Calculated properties

## InCrO3 (R3c), element: Cr
r2SCAN+U+V (U and V by linear response) results
highest r2SCAN+U+V on-site magnetic moment: 2.51 Bohr magnetons

## AlReO2F4 (P4/mmm, no. 123), element: Re
r2SCAN+U+V (U and V by linear response) results
highest r2SCAN+U+V on-site magnetic moment: 0.00 Bohr magnetons